Within HSE06, spinel cadmium aluminum oxide is found to have a calculated band gap E_g of 4.48 eV. Within HSE06, Na2Cd3Cl8 (R-3m) is found to have a calculated band gap E_g of 5.09 eV. Within r2SCAN+rVV10, CdSb2Te4 (R-3m) is found to have a calculated band gap E_g of 0.29 eV. Ti2Pt2In (P4/mbm) was studied in r2SCAN, where its calculated band gap E_g equals 0.00 eV. Within DD-r2SCANH with spin-orbit coupling, TaO(AsO4) (Pnma) is found to have a calculated band gap E_g of 6.07 eV. Within r2SCAN, Ca2O(OH)2 (P-3m1) is found to have a calculated band gap E_g of 4.47 eV. Ba2InNbO6 (Fm-3m) was studied in r2SCAN+rVV10, where its calculated band gap E_g equals 4.06 eV. ThNi (Pnma) was studied in r2SCAN, where its calculated band gap E_g equals 0.00 eV. Within PBE, CsRh2Si2 (I4/mmm) (treated as non-magnetic) is found to have a calculated band gap E_g of 0.00 eV. Within HSE06, BiCd2GaO6 (R3) is found to have a calculated band gap E_g of 1.89 eV. InSbO4 (indium antimonate) (Cmmm) was studied in DD-RSH-CAM with spin-orbit coupling, where its calculated band gap E_g equals 3.89 eV. KTbF4 (I41/amd) was studied in HSE06 (remark: 4f levels left out), where its calculated band gap E_g equals 9.33 eV.